{"compound": "orthorhombic Zr₆Co₅Rh", "space_group": "#65", "method": "r2SCAN+SOC", "Rh orbital moment for magnetization along the b axis [μB]": 0.020, "Rh orbital moment for magnetization along the c axis [μB]": 0.019}
{"compound": "tetragonal Rh₂IrPt₉", "space_group": "#123", "method": "r2SCAN+SOC", "Rh orbital moment for magnetization along the c axis [μB]": 0.033, "Ir orbital moment for magnetization along the c axis [μB]": -0.016, "μ_orb of Rh (spins ∥ [110]) [μB]": 0.038, "μ_orb of Ir (spins ∥ [110]) [μB]": 0.002}
{"compound": "rhombohedral Mg₂Al₃CrS₈", "space_group": "#166", "method": "r2SCAN+SOC", "Cr orbital moment for magnetization along the c axis [μB]": -0.016, "orbital moment of Cr for a-axis magnetisation [μB]": -0.016}
{"compound": "tetragonal Hf₂MnPt₉", "space_group": "#123", "method": "r2SCAN+SOC", "Mn orbital moment for magnetization along the c axis [μB]": 0.029, "μ_orb of Mn (spins ∥ [110]) [μB]": 0.026}